DFT results

Task: estimate the HSE result for the Sb_Al defect in cubic GaAl3P4 (P-43m, #215) (ordered alloy).
Answer: shortest Sb–P bond length, q = +2 2.48 angstrom, Sb displacement from the ideal lattice site, charge state +2 0.00 angstrom, shortest Sb–P bond length, q = 0 2.60 angstrom and Sb displacement from the ideal lattice site, charge state 0 0.13 angstrom